r2SCAN meta-GGA gives an O atom (bonded to 1 In, 1 Ga and 2 Zn at 1.81 to 2.27 Å) in amorphous In-Ga-Zn-O (In:Ga:Zn = 1:4:1) (non-defective cell, melt-quench realization 4) (remark: such values missed their lab check; a learned potential made the glass) a ¹⁷O QCC (C_Q) of 3.84 MHz and an EFG asymmetry parameter η of 0.61.
LAK on r2SCAN geometries gives an O atom (bonded to 1 In, 1 Ga and 1 Zn; 3.67 Å from the defect) at interstitial H (charge -1; as H on metal; nearest metals Ga at 1.5 Å, In at 2.3 Å, Ga at 3.4 Å, Ga at 3.7 Å and Zn at 3.8 Å) in amorphous In-Ga-Zn-O (In:Ga:Zn = 3:2:1) (remark: such values missed their lab check; a learned potential made the glass; usually not the lowest form at this charge; includes a lasting rearrangement of the glass) a ¹⁷O QCC (C_Q) of 5.67 MHz.
r2SCAN meta-GGA predicts that an O atom (bonded to 1 In, 2 Ga and 1 Zn; to 1 In and 2 Ga without the defect; 3.04 Å from the defect) at interstitial H (charge -1; as H on metal; nearest metals Zn at 1.6 Å, Ga at 2.2 Å, Ga at 2.6 Å, Ga at 3.0 Å and Zn at 3.1 Å) in amorphous In-Ga-Zn-O (In:Ga:Zn = 1:1:4) (remark: such values missed their lab check; a learned potential made the glass; usually not the lowest form at this charge; includes a lasting rearrangement of the glass) has a ¹⁷O QCC (C_Q) of 4.05 MHz and an EFG asymmetry parameter η of 0.30.
HSE06 on r2SCAN geometries gives an O atom (bonded to 3 Zn; 3.87 Å from the defect) at interstitial H (charge -1; as H on metal; nearest metals Zn at 1.6 Å, Zn at 1.7 Å, Zn at 2.0 Å, Zn at 2.7 Å and Zn at 3.4 Å) in non-crystalline Ga-Zn oxide of metal composition Ga:Zn = 1:2 (remark: such values missed their lab check; a learned potential made the glass; usually not the lowest form at this charge) a ¹⁷O QCC (C_Q) of 5.14 MHz.
HSE06 on r2SCAN geometries gives an O atom (bonded to 2 In and 2 Zn; 3.40 Å from the defect) at an O vacancy with one H 3.5 Å away (charge -1; as H on metal; the missing O was bonded to 1 In and 3 Zn; the metals nearest to the vacant site are In at 1.6 Å, Zn at 1.9 Å, Zn at 2.6 Å, Zn at 2.6 Å and Zn at 3.0 Å) in amorphous In-Zn oxide (In:Zn = 1:5) (remark: such values missed their lab check; a learned potential made the glass; metals trap two of the electrons, and in HSE06 such forms are almost never as stable as charge +1; includes a lasting rearrangement of the glass) a ¹⁷O QCC (C_Q) of 1.51 MHz.
r2SCAN meta-GGA predicts that an O atom (bonded to 1 Ga and 3 Zn at 1.82 to 2.11 Å) in amorphous Ga-Zn oxide (Ga:Zn = 1:5) (defect-free, quenched sample 6) (remark: such values missed their lab check; a learned potential made the glass) has a ¹⁷O QCC (C_Q) of 2.48 MHz and an EFG asymmetry parameter η of 0.49.
HSE06 on r2SCAN geometries gives an O atom (bonded to 2 In and 2 Ga at 1.88 to 2.29 Å) in non-crystalline In-Ga oxide of metal composition In:Ga = 3:1 (non-defective cell, melt-quench realization 6) (remark: such values missed their lab check; a learned potential made the glass; the sign means little, as η is near 1) a ¹⁷O QCC (C_Q) of -2.76 MHz.
HSE06 on r2SCAN geometries predicts that an O atom (bonded to 1 In and 3 Zn; 2.49 Å from the defect) at an O vacancy holding one H (charge -1; as H on metal; the missing O was bonded to 2 In and 2 Zn; nearest metals Zn at 1.9 Å, In at 1.9 Å, Zn at 2.1 Å, In at 2.4 Å and Zn at 2.7 Å) in amorphous In-Zn oxide (In:Zn = 1:3) (remark: such values missed their lab check; a learned potential made the glass; it may ionize in a larger cell; metals trap two of the electrons, and in HSE06 such forms are almost never as stable as charge +1; the sign means little, as η is near 1) has a ¹⁷O QCC (C_Q) of -1.02 MHz.
HSE06 on r2SCAN geometries gives an O atom (bonded to 3 In; to 4 In without the defect; 2.86 Å from the defect) at an O vacancy holding two H (charge 0; as two H on metals; the missing O was bonded to 4 In; nearest metals In at 2.1 Å, In at 2.2 Å, In at 2.4 Å, In at 2.9 Å and In at 3.9 Å) in amorphous In2O3 (remark: such values missed their lab check; a learned potential made the glass) a ¹⁷O QCC (C_Q) of -2.46 MHz.
LAK on r2SCAN geometries gives an O atom (bonded to 3 Ga; to 2 Ga and 1 Zn without the defect; 3.12 Å from the defect) at interstitial H (charge -1; as H on metal; nearest metals Ga at 1.5 Å, Zn at 2.8 Å, Zn at 2.9 Å, Ga at 3.1 Å and Ga at 3.2 Å) in non-crystalline Ga-Zn oxide of metal composition Ga:Zn = 1:1 (remark: such values missed their lab check; a learned potential made the glass; usually not the lowest form at this charge) a ¹⁷O QCC (C_Q) of -5.08 MHz.
LAK on r2SCAN geometries predicts that an O atom (bonded to 3 Ga; 2.45 Å from the defect) at an O vacancy holding one H (charge -1; as H on metal; the missing O was bonded to 3 Ga; nearest metals Ga at 1.5 Å, Ga at 1.7 Å, Ga at 2.1 Å, Zn at 3.6 Å and Ga at 3.6 Å) in non-crystalline Ga-Zn oxide of metal composition Ga:Zn = 2:1 (remark: such values missed their lab check; a learned potential made the glass; metals trap two of the electrons) has a ¹⁷O QCC (C_Q) of 4.87 MHz.
r2SCAN meta-GGA predicts that an O atom (bonded to 1 In, 1 Ga and 1 Zn; 3.48 Å from the defect) at interstitial H (charge -1; as a hydroxyl; nearest metals Zn at 2.4 Å, Zn at 2.5 Å, Ga at 2.5 Å, In at 2.8 Å and Ga at 3.0 Å) in amorphous In-Ga-Zn oxide (In:Ga:Zn = 2:1:3) (remark: such values missed their lab check; a learned potential made the glass; metals trap two of the electrons, and in HSE06 such forms are almost never as stable as charge +1; includes a lasting rearrangement of the glass) has a ¹⁷O QCC (C_Q) of 4.54 MHz and an EFG asymmetry parameter η of 0.53.